{"formula": "PdKH4", "sg": "P4/mmm, #123", "xc": "r2SCAN+rVV10, from the Fermi surface", "mean plasma energy ħω_p [eV]": 5.25}
{"formula": "Li2CuCoO4", "sg": "P2/m", "xc": "r2SCAN+U", "largest atom-resolved magnetic moment [Bohr magnetons]": 1.00, "magnetisation μ0M [T]": 0.00, "energetic preference for ferromagnetism over the lowest-lying alternative ordering [meV per magnetic atom]": -27}
{"formula": "MgAgLuS3", "sg": "R3m, #160", "case": "gap: HSE06, wavelength: 589, thickness: 500", "xc": "PBEsol with independent particles and HSE06's gap", "difference in optical absorption threshold between polarizations [eV]": 0.02, "α at λ = 589 nm [per μm]": 0.00, "photovoltaic efficiency limit for an absorber thickness of 500 nm [%]": 4.1, "ion-clamped dielectric constant within the independent-particle approximation (IPA)": 6.62}
{"formula": "In5IrLa", "sg": "P4/mmm, #123", "xc": "PBEsol with the coupling to phonons", "linear specific heat coefficient [mJ/(mol K²)]": 7.10}